Q: What does r2SCAN+rVV10 give for BrI₂K₃ in Immm, orthorhombic?
A: The ΔEf is -1.78 eV/atom.

Q: What does r2SCAN+U give for GdMnO₃Rb in Cmcm, orthorhombic?
A: The ΔEf is -2.51 eV/atom.

Q: What does r2SCAN give for CuNi₂Zn in P4/mmm, tetragonal?
A: The ΔEf is -0.10 eV/atom.

Task: estimate the r2SCAN result for HfZr2Co2 in P4/mbm.
Answer: ΔEf -0.13 eV/atom

Q: What does r2SCAN+rVV10 give for B1 ClK?
A: The ΔEf is -2.29 eV/atom.
As measured, ClK (Fm-3m) has a formation enthalpy of -436.75 kJ/mol (298.15 K).

Task: estimate the r2SCAN result for Ga₂IrPt in P4/mmm, tetragonal.
Answer: ΔEf -0.47 eV/atom

Task: estimate the r2SCAN+U result for Zr3TiF15 in C2/c.
Answer: ΔEf -3.98 eV/atom

Task: estimate the r2SCAN result for Au₈Ga₂Mg in P-1, triclinic.
Answer: ΔEf -0.22 eV/atom